At the DFT (r2SCAN) level, Cu2 F6 Sr1 in C2/m shows a volume of 15 Å³/atom. According to hybrid DFT (HSE06), As1 Ge1 P1 Zn1 in I212121 has a calculated least direct gap of 1.74 eV. According to DFT (r2SCAN), B4 V3 in Immm has a bulk modulus of 292 GPa. According to DFT (r2SCAN), Al2 Mg1 Se4 in I-4 has a density of 3.66 g/cm³, an energy above competing phases of -29 meV/atom and a cohesive energy of 3.88 eV/atom. At the DFT (r2SCAN) level, Ga2 Mg2 O3 in P63/mmc shows a formation energy of -1.9 eV/atom. According to r2SCAN+rVV10, Ag5TiS4 in P-1 has a density of 6.33 g/cm³, an energy above competing phases of 28 meV/atom, a cohesive energy of 3.80 eV/atom and a states at Fermi level of 0.11 per eV per atom. At the DFT (r2SCAN) level, InRhVO6 in P21 shows a formation energy of -1.7 eV/atom. According to hybrid DFT (HSE06), Ba1 F11 Mn4 in P21 has a calculated least direct gap of 1.52 eV. According to DFT (r2SCAN), the (101) surface plane of As10 Ba3 Co2 Fe8 K2 in C2/m has a surface energy of 1.0 J/m2. According to r2SCAN+U+rVV10, SmCu3ScTc3O12 in R-3 (remark: 4f moments left out) has a magnetic moment of 0.3 μB/atom. At the DFT (r2SCAN) level, NaLiCuOF2 in P1 shows a volume of 10 Å³/atom. At the r2SCAN+U level, Ni6 O8 Pt1 in Fm-3m shows a volume of 10 Å³/atom. At the DFT (r2SCAN) level, the (213) surface plane of Ba4 Bi2 Te1 in I-42d shows a surface energy of 0.5 J/m2. According to DFT (r2SCAN), the (010) surface plane of B1 Li1 O4 Si1 in Pc has a surface energy of 1.1 J/m2. According to a learned potential, Reuss's bound at 300 K, on a structure that the potential relaxed and DFT didn't, Ag2SnTe3 in Immm has a Reuss bulk modulus at 300 K by a learned potential of 57.1 GPa. At the r2SCAN+rVV10 level, Pt2 Se4 Te1 in P-3 shows a volume of 23 Å³/atom. At the r2SCANh level, CsGaTe2 in C2/c shows a calculated band gap of 2.3 eV. At the DFT (r2SCAN) level, Ag2 O4 Pt1 Zn1 in P2/c (NM calculation) shows a formation energy of -0.8 eV/atom. According to DFT (r2SCAN), La1 Mg3 N3 in Pnma has a magnetic moment of 0.0 μB/atom. At the DFT (r2SCAN) level, As2 Hf1 Sr1 in R-3m shows a formation energy of -1.3 eV/atom. According to DFT (r2SCAN), BiRhO4 in I41md has a volume of 12 Å³/atom. According to DFT (r2SCAN), Sr3LaTa3Nb6Te3O36 in P-3m1 has a shear modulus of 80.7 GPa and a Young's modulus of 189 GPa. At the DFT (r2SCAN) level, Al1 C2 Li1 O6 in R-3 shows a shear modulus of 59 GPa and a Young's modulus of 144 GPa. At the r2SCAN+rVV10 level, Au1 Sb1 Te3 in P21/m shows a magnetic moment of 0.0 μB/atom.